Simulation summary

At the HSE06 hybrid DFT level, La on Zr's site next to a vacancy of O in monoclinic ZrO2 in P21/c (charge 0, spin 1/2, on the O site with 3 Zr at a mean 2.09 Å, about C1 symmetry, nucleus: Zr with 7 O at 2.04 to 2.29 Å, 3.46 Å from the atom with the most spin) (remark: hardly checked against measurements for such a metal; much of the isotropic part may be the PAW potential's error; the isotropic part is numerically unsure by about 3 MHz; the orbital term is left out, and may be large; the isotropic part lacks core polarization) shows a ⁹¹Zr principal hyperfine coupling constant of smallest magnitude of -7.27 MHz, an intermediate-magnitude principal value of the ⁹¹Zr hyperfine tensor of -7.89 MHz and a ⁹¹Zr hyperfine interaction tensor eigenvalue of greatest magnitude of -9.56 MHz.